Simulation summary

| compound | system | theory | remark | net W growth per cycle (200 °C) [atoms/nm²] |
|---|---|---|---|---|
| thermal ALD of W on W(110) from WOF4, then H2 | doses: 10 Pa for 2 s then 100 Pa for 10 s, with 5 s purges | a mean-field microkinetic model on r²SCAN+rVV10//rev-vdW-DF2 (worse than guessing on published processes) | this model missed its lab check; saturation is unsure, as dense layers rebuild the surface; no growth of W; that may be false, as this functional puts deposition too far uphill; the outcome rests on a by-product's vapour pressure, which is very unsure | 0.00 |